Computed values

With r2SCAN shifted to the HSE06 gap, we obtain for Cs<sub>2</sub>In<sub>2</sub>(Te<sub>4</sub>O<sub>10</sub>)(TeO<sub>3</sub>)<sub>2</sub> [P-1, No. 2] a refractive index at 589 nm (at 35° from b) of 1.86, a refractive index at 589 nm (at 33° from a) of 1.98 and a refractive index at 589 nm (at 36° from c) of 2.01.
With DFT (r2SCAN), we obtain for LiLa2NpS6 [P21/c] a magnetic moment of 0.0 μB/atom.
Calculations on ZrNb<sub>2</sub>Mn<sub>9</sub> [R-3m, No. 166] with DFT (r2SCAN) yield a nearest neighbours (Mn–Mn) of 2.45 Å, a nearest neighbours (Nb–Mn) of 2.87 Å and a nearest neighbours (Zr–Mn) of 2.92 Å.
Calculations on RbAc(HF2)2F2 [C2/c] with DFT (r2SCAN) yield an electron density of states mass of 0.49 m_e, an effective density of conduction states at 300 K of 8.7e+18 per cm³, a distance to the next conduction band of 1.53 eV, a hole mass of 9.4 m_e, a hole density of states mass of 12 m_e and an effective density of valence states at 300 K of 9.9e+20 per cm³.
With DFT (r2SCAN), we obtain for Rb<sub>6</sub>Au<sub>2</sub>S [Pnnm, No. 58] a formation energy of -0.5 eV/atom.
With DFT (r2SCAN), we obtain for K4V2O7 [C2/m] a gap slope with pressure of 4.8 meV/GPa, a calculated gap slope with log volume of -0.17 eV, a calculated least direct gap slope with log volume of -0.26 eV and a hydrostatic bulk modulus of 36.0 GPa.
Calculations on Ga5Al6 [C2/m] with DFT (r2SCAN) yield a permittivity at 633 nm (ε1) of -57 and a permittivity at 633 nm (ε2) of 25.
With r2SCAN+U shifted to the HSE06 gap, we obtain for Na2InCrF8 [Cmmm] an onset of direct absorption at 1 per μm of 7.42 eV, a calculated onset above band gap of 2.18 eV, an onset of direct absorption at 10 per μm of 7.81 eV, a direct absorption at 589 nm of 0.00 per μm and an efficiency of an ideal solar cell 0.5 μm thick by direct absorption of 0.0 %.